Within HSE06, BiAgSrBa (F-43m) (+4.5% biaxial strain in the (111) plane, other dimensions held) (remark: without LO-TO splitting) is found to have a maximum zone-center phonon frequency (no LO-TO splitting) of 91 cm⁻¹.